{"formula": "amorphous Ta2O5 with 4.7 OH per nm²", "case": "C atom (bonded to H, N and C; one of 2 alike) of intact adsorbed pyridine, coverage 0.79 per nm²", "xc": "r²SCAN ΔSCF on r²SCAN+rVV10 geometries", "remark": "its lab check passed, but had no case like this; one small patch, and a learned potential made the glass; the surface is metastable, as it has a lower form", "core-level C 1s binding energy (from the vacuum level of the adsorbate-free surface, calibrated to one measured line) [eV]": 290.43}